Simulation summary

In₃AlP₃N (Pmm2) by MACE-MPA-0 (machine-learned potential) => lowest optical phonon at the zone centre (negative if imaginary) 59.08 cm⁻¹
Ga4SiGeSe2 (I-4) by PBEsol+D3(BJ) => formation energy -0.21 eV/atom
SbB₃O₆ (C2) by PBEsol => long-wavelength refractive index (mean over directions) 1.861
LaYAg₂ intermetallic (Fm3̄m) by PET-OMat-S (machine-learned potential) => formation energy -0.29 eV/atom
Y₂AlSi₂ (yttrium aluminum silicide) (Immm) by LDA => formation energy -0.81 eV/atom
TiVPd2Si4 (P4/mmm) by PBEsol => formation energy -0.52 eV/atom
AgAl2S3I (Cm) by HSE06 => volume 24.9 Å³/atom
Sc2InTe (R3m) by PBEsol => elastic constant C33 108.8 GPa, elastic constant C44 42.12 GPa, Drude plasma energy (mean over directions) 2.770 eV, Drude plasma energy (in the basal plane) 2.883 eV, Drude plasma energy (along c) 2.529 eV, resistivity times mean free path, ρλ (mean over directions) 20.47 10⁻¹⁶ Ω m²
Rh2CuAl (Fm-3m) by rMS-RPBEl => density of states within about 0.2 eV of the Fermi level 0.928 states/eV per atom, mean Fermi velocity 3.727 10⁵ m/s
Ta₄Hf₃NbC₄ (tantalum hafnium niobium carbide) (P1) by SevenNet-l3i5 (machine-learned potential) => volume 14.9 Å³/atom
CuRh₃Al₄ intermetallic (Pmmm) by WC => volume 13.3 Å³/atom
2H-AuAlO2 (P63/mmc) by r2SCAN => formation energy -2.13 eV/atom